Task: estimate the TPSS result for HfSc₂Mn₃Ge₃ [Amm2] (remark: doubtful: it includes the strain energy of another functional's geometry).
Answer: energy of mixing ΔE_mix (reference states: ScMnGe and HfMnGe, both in space group P-62m) 4.021 meV atom⁻¹